Calculated properties

Crystal, Case, Theory, "P vib. freq. (fixed host, min. of 3 modes) [1/cm]", Frequency ν of the second stiffest of the three localized P modes with the host held fixed [1/cm], Frozen-host frequency of the hardest of the three vibrational modes of the phosphorus atom [1/cm]
phosphorus atom adsorbed on the (110) surface of molybdenum, "1.8 P atoms/nm², most stable site", rev-vdW-DF2, 121, 265, 329